crystal & symmetry & case & method & surface energy [J m⁻²] \\
\hline
tetragonal ordered PtSe0.5S0.5(110) & P-4m2 & - & r2SCAN+rVV10 & 1.18 \\
monoclinic Sr3MgSi2O8(001) & C2/c & - & DFT (r2SCAN) & 1.12 \\
cubic Sr16Ge15NbO48(111) & Fm-3m & - & DFT (r2SCAN) & 1.39 \\
monoclinic ordered Hf2.5Zr1.5N(11-1) & C2/m & - & DFT (r2SCAN) & 1.96 \\
orthorhombic Ti4Mo2Si5(101) & Ibam & - & DFT (r2SCAN) & 2.17 \\
trigonal Sc2O(0001) & P-3m1 & - & DFT (r2SCAN) & 1.22 \\
rhombohedral Hf5Al2C3(10-11) & R-3m & - & DFT (r2SCAN) & 2.26 \\
triclinic ordered Sn0.2Ge0.8O2(-112) & P-1 & - & DFT (r2SCAN) & 1.12 \\
tetragonal NaAlTe2(100) & I4/mcm & - & DFT (r2SCAN) & 0.15 \\
tetragonal Hf2Ge(110) & I4/mcm & - & DFT (r2SCAN) & 2.54 \\
half-Heusler ZrNiSn(111) & - & spin polarisation off & DFT (r2SCAN) & 1.89 \\
rhombohedral InGe6Se8(01-15) & R-3 & - & r2SCAN+rVV10 & 0.21 \\
ScPdZn & Cmcm & (011) surface & DFT (r2SCAN) & 1.40 \\
orthorhombic V20Si4C7As(011) & Cmm2 & - & DFT (r2SCAN) & 2.47 \\
hexagonal TbNi3Cu2(21-31) & P6/mmm & spin polarisation off & DFT (r2SCAN) & 1.95 \\
V3Co & Pm-3n & (310) surface, no spin & DFT (r2SCAN) & 3.29 \\
hexagonal HoCuGe(11-24) & P6_3mc & - & DFT (r2SCAN) & 1.46 \\
triclinic Li2Mg2Ag5(10-1) & P-1 & - & DFT (r2SCAN) & 0.87 \\
hexagonal LaRh3(10-10) & P6_3/mmc & - & DFT (r2SCAN) & 1.66 \\
tetragonal SmCo2Si2(105) & I4/mmm & spin polarisation off & DFT (r2SCAN) & 1.93 \\
MAX-phase Ti2GaC(10-10) & - & - & DFT (r2SCAN) & 2.01 \\
monoclinic Cs12BiHg12Sb11Se36(010) & Cm & - & DFT (r2SCAN) & 0.21 \\
rhombohedral LiGe3SbTe5(0001) & R3m & - & r2SCAN+rVV10 & 0.40 \\
211 MAX phase Zr2AlC(10-10) & - & - & DFT (r2SCAN) & 1.71 \\
tetragonal Pb3SnTe4(310) & P4/mmm & - & r2SCAN+rVV10 & 0.39 \\
Fe5Ir7 & Cmmm & (010) surface & DFT (r2SCAN) & 2.82 \\
monoclinic K3Bi2(11-1) & C2/c & - & r2SCAN+rVV10 & 0.28 \\
cubic Cs2PbBr6(211) & Fm-3m & - & r2SCAN+rVV10 & 0.22 \\
monoclinic AgGeSiP3(11-1) & Cc & - & DFT (r2SCAN) & 0.71 \\
rhombohedral Mn6Fe7(10-14) & R-3m & - & DFT (r2SCAN) & 2.17 \\
tetragonal Sc3Ir5Si2(111) & P4/mbm & - & DFT (r2SCAN) & 2.14 \\
orthorhombic Hf2ZnN(150) & Cmcm & - & DFT (r2SCAN) & 1.75 \\